{"compound": "monoclinic MnH₂S₂", "space_group": "C2/m, no. 12", "method": "r²SCAN+rVV10", "enthalpy of formation [eV/atom]": -0.5}
{"compound": "triclinic C₂₀H₁₄MnO₁₀", "space_group": "P1̄, no. 2", "method": "r²SCAN+rVV10", "elastic tensor component C24 [GPa]": 0.0, "elastic tensor component C25 [GPa]": -2.0, "elastic tensor component C26 [GPa]": 5.0, "elastic tensor component C34 [GPa]": -6.6, "elastic tensor component C35 [GPa]": -13.0, "elastic tensor component C36 [GPa]": 5.1}